We ran r2SCAN+rVV10 on MgHg2CoTe4 (I-42m) and found that its spin-spiral energy gain over the lowest collinear state is 1.1 meV per magnetic atom, its spin-spiral twist rate q is 194 ° per nm and its modulation period of the spiral spin structure is 19 Å.